Computed values

DFT-r2SCAN gives RhPdCuSn (F-43m) a reflectivity at 450 nm of 42 %, a reflectivity at 550 nm of 50 %, a reflectivity at 633 nm of 56 % and a reflectivity at 650 nm of 57 %.
DFT-r2SCAN gives Sc3Au2Zn2 (#65) a reflectivity at 450 nm of 37 %, a reflectivity at 550 nm of 44 %, a reflectivity at 633 nm of 55 % and a reflectivity at 650 nm of 59 %.
DFT-r2SCAN gives Hf2CoZn (P4/mmm) a reflectivity at 450 nm of 48 %, a reflectivity at 550 nm of 50 %, a reflectivity at 633 nm of 52 % and a reflectivity at 650 nm of 51 %.
DFT-r2SCAN predicts that Ti4ON (#109) has a reflectivity at 450 nm of 49 %, a reflectivity at 550 nm of 53 %, a reflectivity at 633 nm of 52 % and a reflectivity at 650 nm of 53 %.
DFT-r2SCAN gives Pd2Cu3Au (Cmmm) a reflectivity at 450 nm of 55 %, a reflectivity at 550 nm of 61 %, a reflectivity at 633 nm of 65 % and a reflectivity at 650 nm of 66 %.
DFT-r2SCAN predicts that Y5RuZn4 (#123) has a reflectivity at 450 nm of 46 %, a reflectivity at 550 nm of 48 %, a reflectivity at 633 nm of 51 % and a reflectivity at 650 nm of 51 %.
r²SCAN+rVV10 gives Hg2UF6 (#162) a reflectivity at 450 nm of 17 %, a reflectivity at 550 nm of 10 %, a reflectivity at 633 nm of 5 % and a reflectivity at 650 nm of 5 %.
DFT-r2SCAN gives VMoIr6 (P-6m2) a reflectivity at 450 nm of 67 %, a reflectivity at 550 nm of 63 %, a reflectivity at 633 nm of 62 % and a reflectivity at 650 nm of 62 %.
DFT-r2SCAN gives CrMnFeGa (I-4m2) a reflectivity at 450 nm of 47 %, a reflectivity at 550 nm of 59 %, a reflectivity at 633 nm of 60 % and a reflectivity at 650 nm of 60 %.
DFT-r2SCAN predicts that Ca2MgSn (#225) has a reflectivity at 450 nm of 63 %, a reflectivity at 550 nm of 54 %, a reflectivity at 633 nm of 48 % and a reflectivity at 650 nm of 47 %.
DFT-r2SCAN predicts that Ti5S2 (#15) has a reflectivity at 450 nm of 52 %, a reflectivity at 550 nm of 56 %, a reflectivity at 633 nm of 56 % and a reflectivity at 650 nm of 56 %.
DFT-r2SCAN gives CoNiZnGe (#216) a reflectivity at 450 nm of 47 %, a reflectivity at 550 nm of 46 %, a reflectivity at 633 nm of 46 % and a reflectivity at 650 nm of 46 %.
DFT-r2SCAN gives SrIr2Al10 (#63) a reflectivity at 450 nm of 62 %, a reflectivity at 550 nm of 61 %, a reflectivity at 633 nm of 60 % and a reflectivity at 650 nm of 60 %.
DFT-r2SCAN predicts that TbPtSn (Pnma) has a reflectivity at 450 nm of 40 %, a reflectivity at 550 nm of 43 %, a reflectivity at 633 nm of 48 % and a reflectivity at 650 nm of 48 %.
DFT-r2SCAN predicts that CaMgIr (#189) has a reflectivity at 450 nm of 51 %, a reflectivity at 550 nm of 52 %, a reflectivity at 633 nm of 58 % and a reflectivity at 650 nm of 60 %.
DFT-r2SCAN gives AuAlSn (P4/nmm) a reflectivity at 450 nm of 74 %, a reflectivity at 550 nm of 75 %, a reflectivity at 633 nm of 76 % and a reflectivity at 650 nm of 76 %.